Calculated properties

compound, case, functional, remark, ⁴⁵Sc quadrupolar coupling constant C_Q [MHz], asymmetry parameter η
4H-SiC, "Mg–Sc defect pair (Mg_Si–Sc_Si), 4H polytype, charge -1, spin 1, on the hexagonal site of Si and the quasi-cubic site of Si, about C1 symmetry, nucleus: Sc with 4 C at 2.10 to 2.18 Å, part of the defect, 2.1 Å from the atom with the most spin", HSE06, not checked against measurements; the ground state is unsure, 9.91, 0.24